Simulation summary

a Si dangling bond (backed by two Si and one O) near the interface of La-doped HfO2/SiO2 on Si(001), 0.4 Å into the Si from interface 4, the lower (001) face of Si against SiO2 / HISS (remark: one site in one model; the same calculation in HSE06 failed its lab check) / defect level (+1/0) above EV of silicon 0.38 eV
interstitial H atom near the interface of a SiO₂ layer on Si(110), interface 2, 7.5 Å deep in Si, 2 bonded Si neighbours when charged +1, 1 when charged -1 / TASK (remark: one site in one model; the same calculation in HSE06 missed its lab check) / defect level (+1/-1) above EV of silicon 0.62 eV
near-interfacial nitrogen vacancy in the Si₃N₄/Si(111) system, interface 2, depth 2.9 Å into a-Si₃N₄, 3 silicon neighbors / r2SCAN (remark: one site in one model; one charge is only metastable; the same calculation in HSE06 missed its lab check) / defect level (+1/0) above EV of silicon 0.89 eV